Simulation summary

crystal; symmetry; system; theory; remark; theoretical band gap [eV]; lab value
trigonal Ag2GaAl2; P-3m1, trigonal; -; r²SCAN+D3(BJ); -; 0.00; -
GeTe2; Fdd2; +1.5% biaxial strain in the (001) plane; DD-r²SCANH; -; 1.48; GeTe2 (phase not stated): optical gap 0.84 eV (film, annealed at 80 °C, partly crystallised, Tauc plot)
Sr2InSi; C2; -; SG4; -; 0.00; -
CaLaIr; I4mm; on the lattice of CaLaNi; rSCAN; -; 0.00; -
orthorhombic I3F; Cmc2_1, orthorhombic; -; PBEsol+D3; -; 0.53; -
triclinic CsMgBeBr5; P1, triclinic; -; HSE06 hybrid DFT; -; 5.58; -
tetragonal Lu2RuAgC; P4/mmm, tetragonal; on the lattice of La2RuAgC; GGA-PBEsol; -; 0.00; -
monoclinic Sn2PtS4Se2; C2/m, monoclinic; -; r2SCAN meta-GGA; -; 0.75; -
SiGe5Sb8; Cc; -; vdW-DF-cx; -; 0.00; -
CsRbLiAlH6; P3m1; -; r2SCAN meta-GGA; -; 3.16; -
cubic NaCdIrH6; F-43m, cubic; at 2.5 GPa; HSE06 hybrid DFT; -; 4.55; -
cubic AlVO4 (aluminum orthovanadate); Fd-3m, cubic; -; r2SCAN meta-GGA; -; 3.23; -
tetragonal CdCu2ZnO4; P-42m, tetragonal; -; HSE06 hybrid DFT; doubtful; 2.04; -
cubic Cr2Co; Fd-3m, cubic; -0.5% biaxial strain in the (111) plane; r²SCAN+rVV10; -; 0.00; -
fluorite-type strontium chloride; -; -2.4% uniaxial strain along [110]; evGW0@r²SCAN; -; 8.21; unstrained SrCl2 (Fm-3m): band gap 7.5 eV
tetragonal Sr2GeO4 (strontium orthogermanate); I4/mmm, tetragonal; -; WC; -; 2.77; -
Ti4GaGeN2; P-6m2; -; HSE06 hybrid DFT; -; 0.00; -
orthorhombic CsRbLi2I4; Imm2, orthorhombic; +2% biaxial strain in the (100) plane, other dimensions held; DSH; -; 6.34; -
monoclinic ordered W0.5Mo0.5Al; Pm, monoclinic; -; HSEsol; -; 0.00; -
monoclinic ordered ZnS0.6Te0.4; C2, monoclinic; -; GGA-PBEsol; -; 1.48; -
tetragonal ZnHg4Se2Te3; I-4m2, tetragonal; -; HISS; -; 0.50; -
Ba3CaO4; Cmmm; -; TASK; -; 3.10; -
Hf2GaC; P63/mmc; -; HSEsol; -; 0.00; -
tetragonal Cs2ZnGeTe4; I-42m, tetragonal; on the lattice of Cs2ZnSnTe4; GW (G₀W₀@PBE); -; 1.87; -